Conduction electrons in cesium trifluoromethoxide (P2_1/c) was studied in HSE06+SOC, where its Seebeck coefficient at 900 K (doping 1e+18 per cm³) equals -557 μV/K, its Seebeck coefficient at 900 K (doping 1e+19 per cm³) equals -360 μV/K and its Seebeck coefficient at 900 K (doping 1e+20 per cm³) equals -175 μV/K.

Within r2SCAN+SOC, conduction electrons in lithium hydrogen tartrate (P2_1) (remark: The electrons are so heavy that they may hop rather than move in bands, which the calculation assumes) is found to have a Seebeck coefficient at 900 K (doping 1e+18 per cm³) of -825 μV/K, a Seebeck coefficient at 900 K (doping 1e+19 per cm³) of -626 μV/K, a Seebeck coefficient at 900 K (doping 1e+20 per cm³) of -427 μV/K and a Seebeck coefficient at 900 K (doping 1e+21 per cm³) of -224 μV/K.

Holes in rock-salt ScSb (Fm-3m) was studied in r2SCAN+SOC (remark: The undoped crystal's own electrons and holes change the coefficient by 10 μV/K or more up to 10²¹ per cm³ at 300 K, up to 10²¹ at 600 K and up to 10²¹ at 900 K, and the second set's often at heavier doping and lower temperature too. Those values, of which some even have their sign reversed, hang on the overlap, and on giving electrons and holes the same relaxation time. r2SCAN can close a real gap. HSE06 gives these bands no gap), where its Seebeck coefficient at 900 K (doping 1e+18 per cm³) equals -14 μV/K, its Seebeck coefficient at 900 K (doping 1e+19 per cm³) equals -13 μV/K, its Seebeck coefficient at 900 K (doping 1e+20 per cm³) equals -13 μV/K and its Seebeck coefficient at 900 K (doping 1e+21 per cm³) equals -1 μV/K.

Electrons in TmH3 (P-3c1) was studied in r2SCAN+SOC (remark: The undoped crystal's own electrons and holes change the coefficient by 10 μV/K or more up to 10¹⁹ per cm³ at 300 K, up to 10²⁰ at 600 K and up to 10²⁰ at 900 K, and the second set's often at heavier doping and lower temperature too. Those values, of which some even have their sign reversed, hang on the gap, and on giving electrons and holes the same relaxation time. r2SCAN can close a real gap. In the DFT code and without spin-orbit coupling, HSE06 gives these bands a gap of 0.12 eV), where its Seebeck coefficient at 900 K (doping 1e+18 per cm³) equals 8 μV/K, its Seebeck coefficient at 900 K (doping 1e+19 per cm³) equals -1 μV/K and its Seebeck coefficient at 900 K (doping 1e+20 per cm³) equals -72 μV/K.

Within HSE06+SOC, electrons in pyrochlore Y2Hf2O7 (Fd-3m) is found to have a Seebeck coefficient at 900 K (doping 1e+18 per cm³) of -583 μV/K, a Seebeck coefficient at 900 K (doping 1e+19 per cm³) of -386 μV/K, a Seebeck coefficient at 900 K (doping 1e+20 per cm³) of -198 μV/K and a Seebeck coefficient at 900 K (doping 1e+21 per cm³) of -60 μV/K.

Within HSE06+SOC, holes in Mg4CdTe5 (P3m1) is found to have a Seebeck coefficient at 900 K (doping 1e+18 per cm³) of 536 μV/K, a Seebeck coefficient at 900 K (doping 1e+19 per cm³) of 342 μV/K, a Seebeck coefficient at 900 K (doping 1e+20 per cm³) of 176 μV/K and a Seebeck coefficient at 900 K (doping 1e+21 per cm³) of 80 μV/K.

Within HSE06+SOC, conduction electrons in SrCa3Ge2 (Pmc2_1) is found to have a Seebeck coefficient at 900 K (doping 1e+18 per cm³) of -458 μV/K, a Seebeck coefficient at 900 K (doping 1e+19 per cm³) of -363 μV/K, a Seebeck coefficient at 900 K (doping 1e+20 per cm³) of -203 μV/K and a Seebeck coefficient at 900 K (doping 1e+21 per cm³) of -106 μV/K.

Within HSE06+SOC, conduction electrons in LiMg(NH3)2(BH4)3 (P6_3/m) is found to have a Seebeck coefficient at 900 K (doping 1e+18 per cm³) of -658 μV/K, a Seebeck coefficient at 900 K (doping 1e+19 per cm³) of -460 μV/K, a Seebeck coefficient at 900 K (doping 1e+20 per cm³) of -271 μV/K and a Seebeck coefficient at 900 K (doping 1e+21 per cm³) of -113 μV/K.

Conduction electrons in MgZnTe2 (Cm) was studied in r2SCAN+SOC, where its Seebeck coefficient at 900 K (doping 1e+18 per cm³) equals -492 μV/K, its Seebeck coefficient at 900 K (doping 1e+19 per cm³) equals -305 μV/K and its Seebeck coefficient at 900 K (doping 1e+20 per cm³) equals -169 μV/K.

Within r2SCAN+SOC, hole carriers in NaHgPO4 (Cmcm) is found to have a Seebeck coefficient at 900 K (doping 1e+18 per cm³) of 854 μV/K, a Seebeck coefficient at 900 K (doping 1e+19 per cm³) of 656 μV/K, a Seebeck coefficient at 900 K (doping 1e+20 per cm³) of 458 μV/K and a Seebeck coefficient at 900 K (doping 1e+21 per cm³) of 262 μV/K.

Hole carriers in CaGa2Se2S2 (Cccm) was studied in r2SCAN+SOC, where its Seebeck coefficient at 900 K (doping 1e+18 per cm³) equals 688 μV/K, its Seebeck coefficient at 900 K (doping 1e+19 per cm³) equals 490 μV/K, its Seebeck coefficient at 900 K (doping 1e+20 per cm³) equals 295 μV/K and its Seebeck coefficient at 900 K (doping 1e+21 per cm³) equals 123 μV/K.

Within HSE06+SOC, holes in Cd4Te2SeS (I-42m) is found to have a Seebeck coefficient at 900 K (doping 1e+18 per cm³) of 635 μV/K, a Seebeck coefficient at 900 K (doping 1e+19 per cm³) of 440 μV/K, a Seebeck coefficient at 900 K (doping 1e+20 per cm³) of 259 μV/K and a Seebeck coefficient at 900 K (doping 1e+21 per cm³) of 120 μV/K.

Within HSE06+SOC, electrons in SrCa(CO3)2 (Pmc21) is found to have a Seebeck coefficient at 900 K (doping 1e+18 per cm³) of -666 μV/K, a Seebeck coefficient at 900 K (doping 1e+19 per cm³) of -468 μV/K, a Seebeck coefficient at 900 K (doping 1e+20 per cm³) of -276 μV/K and a Seebeck coefficient at 900 K (doping 1e+21 per cm³) of -119 μV/K.

Within r2SCAN+SOC, holes in KMnO4 (Pnma) (remark: The holes are so heavy that they may hop rather than move in bands, which the calculation assumes) is found to have a Seebeck coefficient at 900 K (doping 1e+18 per cm³) of 866 μV/K, a Seebeck coefficient at 900 K (doping 1e+19 per cm³) of 668 μV/K, a Seebeck coefficient at 900 K (doping 1e+20 per cm³) of 470 μV/K and a Seebeck coefficient at 900 K (doping 1e+21 per cm³) of 273 μV/K.

Within r2SCAN+SOC, hole carriers in double perovskite Sr2LaBiO6 is found to have a Seebeck coefficient at 900 K (doping 1e+18 per cm³) of 836 μV/K, a Seebeck coefficient at 900 K (doping 1e+19 per cm³) of 638 μV/K, a Seebeck coefficient at 900 K (doping 1e+20 per cm³) of 440 μV/K and a Seebeck coefficient at 900 K (doping 1e+21 per cm³) of 247 μV/K.

Within HSE, conduction electrons in TlHoS2 (R-3m) is found to have a Seebeck coefficient at 900 K (doping 1e+18 per cm³) of -720 μV/K, a Seebeck coefficient at 900 K (doping 1e+19 per cm³) of -522 μV/K, a Seebeck coefficient at 900 K (doping 1e+20 per cm³) of -325 μV/K and a Seebeck coefficient at 900 K (doping 1e+21 per cm³) of -145 μV/K.

Within r2SCAN+SOC, electrons in TmBi (Fm-3m) (remark: The undoped crystal's own electrons and holes change the coefficient by 10 μV/K or more up to 10²¹ per cm³ at 300 K, up to 10²¹ at 600 K and up to 10²¹ at 900 K, and the second set's often at heavier doping and lower temperature too. Those values hang on the overlap, and on giving electrons and holes the same relaxation time. r2SCAN can close a real gap. In the DFT code and without spin-orbit coupling, HSE06 gives these bands no gap) is found to have a Seebeck coefficient at 900 K (doping 1e+18 per cm³) of -18 μV/K, a Seebeck coefficient at 900 K (doping 1e+19 per cm³) of -18 μV/K, a Seebeck coefficient at 900 K (doping 1e+20 per cm³) of -19 μV/K and a Seebeck coefficient at 900 K (doping 1e+21 per cm³) of -24 μV/K.

Hole carriers in Ba3SrSi8O8N8 (P1) was studied in HSE06+SOC, where its Seebeck coefficient at 900 K (doping 1e+18 per cm³) equals 736 μV/K, its Seebeck coefficient at 900 K (doping 1e+19 per cm³) equals 538 μV/K, its Seebeck coefficient at 900 K (doping 1e+20 per cm³) equals 342 μV/K and its Seebeck coefficient at 900 K (doping 1e+21 per cm³) equals 163 μV/K.

Electrons in PbGaO(BO3) (Pnma) was studied in HSE06+SOC, where its Seebeck coefficient at 900 K (doping 1e+18 per cm³) equals -740 μV/K, its Seebeck coefficient at 900 K (doping 1e+19 per cm³) equals -542 μV/K, its Seebeck coefficient at 900 K (doping 1e+20 per cm³) equals -344 μV/K and its Seebeck coefficient at 900 K (doping 1e+21 per cm³) equals -151 μV/K.

Conduction electrons in GeSbTe3 (R-3) was studied in r2SCAN+SOC (remark: The undoped crystal's own electrons and holes change the coefficient by 10 μV/K or more up to 10¹⁸ per cm³ at 600 K and up to 10¹⁹ at 900 K, and the second set's often at heavier doping and lower temperature too. Those values hang on the gap, and on giving electrons and holes the same relaxation time. r2SCAN usually makes a gap too narrow. HSE06 gives these bands a gap of 0.34 eV), where its Seebeck coefficient at 900 K (doping 1e+18 per cm³) equals -75 μV/K, its Seebeck coefficient at 900 K (doping 1e+19 per cm³) equals -171 μV/K, its Seebeck coefficient at 900 K (doping 1e+20 per cm³) equals -214 μV/K and its Seebeck coefficient at 900 K (doping 1e+21 per cm³) equals -96 μV/K.

Conduction electrons in barium carbonate (R3m) was studied in r2SCAN+SOC, where its Seebeck coefficient at 900 K (doping 1e+18 per cm³) equals -708 μV/K, its Seebeck coefficient at 900 K (doping 1e+19 per cm³) equals -510 μV/K, its Seebeck coefficient at 900 K (doping 1e+20 per cm³) equals -315 μV/K and its Seebeck coefficient at 900 K (doping 1e+21 per cm³) equals -147 μV/K.

Holes in Nd2Ti2O5S2 (I4/mmm) was studied in HSE, where its Seebeck coefficient at 900 K (doping 1e+18 per cm³) equals 688 μV/K, its Seebeck coefficient at 900 K (doping 1e+19 per cm³) equals 490 μV/K, its Seebeck coefficient at 900 K (doping 1e+20 per cm³) equals 295 μV/K and its Seebeck coefficient at 900 K (doping 1e+21 per cm³) equals 135 μV/K.

Within HSE06+SOC, conduction electrons in Zn2SnTe4 (P-42m) is found to have a Seebeck coefficient at 900 K (doping 1e+18 per cm³) of -118 μV/K, a Seebeck coefficient at 900 K (doping 1e+19 per cm³) of -181 μV/K and a Seebeck coefficient at 900 K (doping 1e+20 per cm³) of -121 μV/K.

Within r2SCAN+SOC, hole carriers in BST50 (P4/mmm) is found to have a Seebeck coefficient at 900 K (doping 1e+18 per cm³) of 851 μV/K, a Seebeck coefficient at 900 K (doping 1e+19 per cm³) of 653 μV/K, a Seebeck coefficient at 900 K (doping 1e+20 per cm³) of 455 μV/K and a Seebeck coefficient at 900 K (doping 1e+21 per cm³) of 258 μV/K.

Within r2SCAN+SOC, holes in TlHg5Cl11 (C2/m) is found to have a Seebeck coefficient at 900 K (doping 1e+18 per cm³) of 718 μV/K, a Seebeck coefficient at 900 K (doping 1e+19 per cm³) of 520 μV/K, a Seebeck coefficient at 900 K (doping 1e+20 per cm³) of 322 μV/K and a Seebeck coefficient at 900 K (doping 1e+21 per cm³) of 131 μV/K.

Within r2SCAN+SOC, electrons in hexagonal La(OH)3 (P63/m) is found to have a Seebeck coefficient at 900 K (doping 1e+18 per cm³) of -580 μV/K, a Seebeck coefficient at 900 K (doping 1e+19 per cm³) of -382 μV/K, a Seebeck coefficient at 900 K (doping 1e+20 per cm³) of -194 μV/K and a Seebeck coefficient at 900 K (doping 1e+21 per cm³) of -57 μV/K.

Conduction electrons in Rb2PtAs2 (Cmcm) was studied in r2SCAN+SOC (remark: The undoped crystal's own electrons and holes change the coefficient by 10 μV/K or more up to 10¹⁹ per cm³ at 600 K and up to 10²⁰ at 900 K, and the second set's often at heavier doping and lower temperature too. Those values hang on the gap, and on giving electrons and holes the same relaxation time. r2SCAN usually makes a gap too narrow. HSE06 gives these bands a gap of 1.15 eV), where its Seebeck coefficient at 900 K (doping 1e+18 per cm³) equals -44 μV/K, its Seebeck coefficient at 900 K (doping 1e+19 per cm³) equals -158 μV/K, its Seebeck coefficient at 900 K (doping 1e+20 per cm³) equals -321 μV/K and its Seebeck coefficient at 900 K (doping 1e+21 per cm³) equals -143 μV/K.

Hole carriers in Mg2ZnCrN4 (I-42m) was studied in r2SCAN+SOC (remark: The undoped crystal's own electrons and holes change the coefficient by 10 μV/K or more up to 10¹⁹ per cm³ at 900 K, and the second set's often at heavier doping and lower temperature too. Those values hang on the gap, and on giving electrons and holes the same relaxation time. r2SCAN usually makes a gap too narrow. HSE06 gives these bands a gap of 1.91 eV), where its Seebeck coefficient at 900 K (doping 1e+18 per cm³) equals 321 μV/K, its Seebeck coefficient at 900 K (doping 1e+19 per cm³) equals 618 μV/K, its Seebeck coefficient at 900 K (doping 1e+20 per cm³) equals 432 μV/K and its Seebeck coefficient at 900 K (doping 1e+21 per cm³) equals 236 μV/K.

Hole carriers in Ba3SrO4 (Cmmm) was studied in HSE06+SOC, where its Seebeck coefficient at 900 K (doping 1e+18 per cm³) equals 780 μV/K, its Seebeck coefficient at 900 K (doping 1e+19 per cm³) equals 582 μV/K, its Seebeck coefficient at 900 K (doping 1e+20 per cm³) equals 386 μV/K and its Seebeck coefficient at 900 K (doping 1e+21 per cm³) equals 207 μV/K.

Hole carriers in Pb2B2O5 (P1) was studied in r2SCAN+SOC (remark: The holes are so heavy that they may hop rather than move in bands, which the calculation assumes), where its Seebeck coefficient at 900 K (doping 1e+18 per cm³) equals 763 μV/K, its Seebeck coefficient at 900 K (doping 1e+19 per cm³) equals 564 μV/K, its Seebeck coefficient at 900 K (doping 1e+20 per cm³) equals 366 μV/K and its Seebeck coefficient at 900 K (doping 1e+21 per cm³) equals 166 μV/K.

Within r2SCAN+SOC, hole carriers in Ba3CaPdO6 (R-3c) is found to have a Seebeck coefficient at 900 K (doping 1e+18 per cm³) of 784 μV/K, a Seebeck coefficient at 900 K (doping 1e+19 per cm³) of 586 μV/K, a Seebeck coefficient at 900 K (doping 1e+20 per cm³) of 389 μV/K and a Seebeck coefficient at 900 K (doping 1e+21 per cm³) of 201 μV/K.

Within r2SCAN+SOC, conduction electrons in Sr2Si5N8 (Pmn2_1) is found to have a Seebeck coefficient at 900 K (doping 1e+18 per cm³) of -748 μV/K, a Seebeck coefficient at 900 K (doping 1e+19 per cm³) of -550 μV/K, a Seebeck coefficient at 900 K (doping 1e+20 per cm³) of -352 μV/K and a Seebeck coefficient at 900 K (doping 1e+21 per cm³) of -161 μV/K.